Calculated properties

Task: estimate the RPBE result for cobalt diffusion along the Σ11 (113)[1-10] symmetric tilt grain boundary in face-centered cubic iridium (remark: the same calculation in r2SCAN missed its lab check).
Answer: energy of the segregated solute minus that at its most stable site in bulk Ir -0.10 eV